Simulation summary

At the r2SCAN-D4//ωB97X-D3(BJ) level, the gas-phase electron-impact dissociative ionization e + SiHFI₂ → SiFI₂⁺ + H + 2e (remark: not checked against measurements) shows a thermodynamic threshold (T = 0 K) of 11.18 eV.
At the B2GP-PLYP-D3(BJ)//ωB97X-D3(BJ) level, the gas-phase dissociative ionization e⁻ + MgI(NH2) → MgI + NH2⁺ + 2 e⁻ (remark: not checked against measurements) shows a thermodynamic threshold (T = 0 K) of 14.52 eV.
At the PBE0-D3(BJ)//ωB97X-D3(BJ) level, the gas-phase dissociative electron attachment e⁻ + nacnac → CH3NCCHC(CH3)NCH3⁻ + CH3 (parent molecule: the neutral radical of the N,N'-dimethyl-2,4-pentanediiminato ligand) (remark: not checked against measurements) shows a thermodynamic threshold (T = 0 K) of 1.60 eV.
According to r2SCAN-D4//ωB97X-D3(BJ), the gas-phase dissociative ionization e⁻ + ZrCpBr2 → ZrCpBr + Br⁺ + 2 e⁻ (remark: not checked against measurements) has a thermodynamic threshold (T = 0 K) of 16.28 eV.
According to PBE0-D3(BJ)//ωB97X-D3(BJ), the gas-phase dissociative ionization e⁻ + InCl3(py) → InCl3 + pyridine⁺ + 2 e⁻ (py: pyridine) (remark: not checked against measurements) has a thermodynamic threshold (T = 0 K) of 10.34 eV.
At the CCSD(T)//ωB97X-D3(BJ) level, the dissociative attachment process e + SiOCl → Cl⁻ + SiO in the gas phase (remark: not checked against measurements) shows a thermodynamic threshold (T = 0 K) of -1.76 eV.
At the r2SCAN-D4//ωB97X-D3(BJ) level, the gas-phase dissociative electron attachment e⁻ + WF2(OH) → WF2⁻ + OH (remark: not checked against measurements; a ground state's spin is unsure) shows a thermodynamic threshold (T = 0 K) of 3.66 eV.
According to r2SCAN-D4//ωB97X-D3(BJ), the gas-phase dissociative electron attachment e⁻ + BMe2(AsH3) → BMe(AsH3)⁻ + CH3 (remark: not checked against measurements; the neutral has a lower form) has a thermodynamic threshold (T = 0 K) of 3.24 eV.
According to B2GP-PLYP-D3(BJ)//ωB97X-D3(BJ), the gas-phase dissociative ionization e⁻ + HfMe(NMe2)2 → Hf(NMe2)2⁺ + CH3 + 2 e⁻ (remark: not checked against measurements) has a thermodynamic threshold (T = 0 K) of 8.63 eV.
According to PBE0-D3(BJ)//ωB97X-D3(BJ), the ionizing electron–TaCl₂(NH₂) collision producing TaCl₂ + NH₂⁺ + 2e in the gas phase (remark: not checked against measurements; a ground state's spin is unsure) has a thermodynamic threshold (T = 0 K) of 15.42 eV.
According to ωB97M-V//ωB97X-D3(BJ), the gas-phase electron-impact dissociative ionization GaF₂Br + e⁻ → F⁺ + GaFBr + 2e⁻ (remark: not checked against measurements) has a thermodynamic threshold (T = 0 K) of 22.51 eV.
According to PBE0-D3(BJ)//ωB97X-D3(BJ), electron-impact ion-pair formation from gas-phase FeI₂(CO)₄ giving FeI(CO)₄⁺ and I⁻ (remark: not checked against measurements) has a thermodynamic threshold (T = 0 K) of 6.72 eV.
According to PBE0-D3(BJ)//ωB97X-D3(BJ), the gas-phase dissociative ionization e⁻ + BHEt → BH + C2H5⁺ + 2 e⁻ (remark: not checked against measurements) has a thermodynamic threshold (T = 0 K) of 11.87 eV.
According to r2SCAN-D4//ωB97X-D3(BJ), electron-impact ion-pair formation from gas-phase TaCl₄I giving TaCl₄⁺ and I⁻ (remark: not checked against measurements) has a thermodynamic threshold (T = 0 K) of 6.29 eV.
At the r2SCAN-D4//ωB97X-D3(BJ) level, the gas-phase dissociative ionization e⁻ + HfCp2H2 → HfCp2H⁺ + H + 2 e⁻ (remark: not checked against measurements) shows a thermodynamic threshold (T = 0 K) of 8.83 eV.
According to ωB97M-V//ωB97X-D3(BJ), the gas-phase ion-pair formation e⁻ + Ir(Me-amd)(CO)2 → Ir(CO)2⁻ + Me-amd⁺ (rearranged) + e⁻ (Me-amd: N,N'-dimethylacetamidinato) (remark: not checked against measurements) has a thermodynamic threshold (T = 0 K) of 10.73 eV.
At the B2GP-PLYP-D3(BJ)//ωB97X-D3(BJ) level, the gas-phase dissociative electron attachment e⁻ + nPrCOOH → CH3CH2CHC(O)OH + H⁻ (parent molecule: butyric acid) (remark: not checked against measurements) shows a thermodynamic threshold (T = 0 K) of 3.38 eV.
At the ωB97M-V//ωB97X-D3(BJ) level, the gas-phase dissociative electron attachment e⁻ + Nb(NtBu)(NEt2)3 → Nb(NEt2)3 + NtBu⁻ (remark: not checked against measurements) shows a thermodynamic threshold (T = 0 K) of 5.32 eV.
According to CCSD(T)//ωB97X-D3(BJ), the gas-phase dissociative ionization e⁻ + SeH(vinyl) → SeH⁺ + C2H3 + 2 e⁻ (remark: not checked against measurements) has a thermodynamic threshold (T = 0 K) of 12.82 eV.
According to B2GP-PLYP-D3(BJ)//ωB97X-D3(BJ), the gas-phase dissociative ionization e⁻ + ZnMe(Me-amd) → ZnMe⁺ + Me-amd + 2 e⁻ (Me-amd: N,N'-dimethylacetamidinato) (remark: not checked against measurements) has a thermodynamic threshold (T = 0 K) of 11.01 eV.
At the r2SCAN-D4//ωB97X-D3(BJ) level, the gas-phase ion-pair formation e⁻ + AlH2(SMe) → AlH(SMe)⁺ + H⁻ + e⁻ (remark: not checked against measurements) shows a thermodynamic threshold (T = 0 K) of 9.76 eV.
At the r2SCAN-D4//ωB97X-D3(BJ) level, the gas-phase dissociative electron attachment e⁻ + Ir(OMe)2 → Ir(OMe)⁻ + OCH3 (remark: not checked against measurements; a ground state's spin is unsure) shows a thermodynamic threshold (T = 0 K) of 2.33 eV.
According to PBE0-D3(BJ)//ωB97X-D3(BJ), the gas-phase dissociative electron attachment e⁻ + Hf(OMe)4(NCMe) → Hf(OMe)3(NCMe) + OCH3⁻ (NCMe: acetonitrile) (remark: not checked against measurements) has a thermodynamic threshold (T = 0 K) of 2.57 eV.
At the r2SCAN-D4//ωB97X-D3(BJ) level, the gas-phase dissociative ionization e⁻ + SiH3Ph → SiH2Ph + H⁺ + 2 e⁻ (remark: not checked against measurements) shows a thermodynamic threshold (T = 0 K) of 17.22 eV.